When LiAsSe2 in Cc is calculated with r²SCAN (remark: without LO-TO splitting), the highest zone-center phonon frequency is 282 cm-1.

We ran r2SCAN+SOC on electron transport in Mg2GaPN4 in Pmn21 and found that its Seebeck coefficient at 300 K (doping 1e+18 per cm³) is -353 μV/K, its Seebeck coefficient at 300 K (doping 1e+19 per cm³) is -168 μV/K and its Seebeck coefficient at 300 K (doping 1e+20 per cm³) is -48 μV/K.

We ran r2SCAN+SOC on electrons in PbTaF7 in P21/m and found that its highest power factor over relaxation time (300 K) is 6.9 ×10¹⁰ W/(m K² s), its highest power factor over relaxation time (600 K) is 12 ×10¹⁰ W/(m K² s) and its highest power factor over relaxation time (900 K) is 14 ×10¹⁰ W/(m K² s).

We ran r²SCAN on Bi6RuO12 in P-1 and found that its volume is 15 Å³/atom.

When Tl2MnGeTe4 in I-42m is calculated with r2SCAN+rVV10, the rms displacement at 298 K (Te, c) is 0.135 Å and the rms displacement at 298 K (Te, perpendicular to c) is 0.135 Å.

We ran r2SCAN+rVV10 on CrGeSe3 in R-3 (at 600 K) and found that its lattice thermal conductivity (a) is 9.2 W/(m K), its lattice thermal conductivity (b) is 9.2 W/(m K) and its lattice thermal conductivity (c) is 1.0 W/(m K).

When scandium iodide in R-3 is calculated with r2SCAN+rVV10 and r2SCAN, the strongest infrared line is 184 cm-1, the strongest infrared line's intensity is 783 km/mol, the total infrared intensity is 953 km/mol and the highest polar longitudinal frequency is 274 cm-1.

When La3ZnAlS7 in P63 is calculated with r²SCAN (remark: signs depend on the cell's orientation), the piezoelectric stress coefficient (e14) is 0.00 C/m², the piezoelectric stress coefficient (e15) is 0.14 C/m², the piezoelectric stress coefficient (e31) is 0.22 C/m² and the piezoelectric stress coefficient (e33) is -1.23 C/m².